* (1 0 0) GdTh5 surface (Cmmm): r²SCAN surface energy 1.13 J/m2
* Zr4AlSnC2 (P-6m2), (0001) surface: r²SCAN surface energy 2.01 J/m2
* (10-13) wurtzite gallium(III) phosphide surface: r²SCAN surface energy 1.01 J/m2 [observed: GaP (F-43m): surface energy = 0.94 J/m² ((110) face, fracture energy, fracture experiments)]
* (1 1 1) Fe5Ir3 surface (Cmmm): r²SCAN surface energy 2.58 J/m2
* (0 1 0) Cd3TeS2 surface (Cc): r2SCAN+rVV10 surface energy 0.44 J/m2
* (1 0 1) La3SbN2 surface (Pmmn): r²SCAN surface energy 0.78 J/m2
* Ti3P-type Nb3Si (P42/n), (120) surface: r2SCAN+rVV10 surface energy 2.74 J/m2
* (1 1 0) La(CN2)F surface (Cmcm): r²SCAN surface energy 0.71 J/m2